trigonal Pb₂CoZnO₂Se₂ in P3m1
functional: HSE06
remark: not the ground state
wavenumber of the lowest-lying optical phonon at the Brillouin zone centre (negative if imaginary): 30.80 1/cm

tetragonal RuNiGe₂ in P4/mmm
functional: HSE06
volume: 13.0 Å3/atom